compound  case  method  result
α-cristobalite SiO$_2$ cut along the (101) plane and hydroxylated to 4.9 Q³ Si–OH groups per nm²  etch step (*O)3Si(OH) + HCOOH(g) → (*O)2Si(OCHO)(OH) + *OH (HCOOH breaking the Si-O back bond), cell area 1.63 nm²  r2SCAN+rVV10  Si–O distance of the newly created bond at the product geometry 1.67 Å; O–H distance of the newly created bond at the product geometry 0.97 Å
Si(111), with one H on each top Si atom  etch step (*Si)GeH(OH)2 → *Si(OH) + GeH(OH)(g) (GeH(OH) leaving), 1.15 nm² cell  r2SCAN+rVV10  Si–O distance of the newly created bond at the product geometry 1.66 Å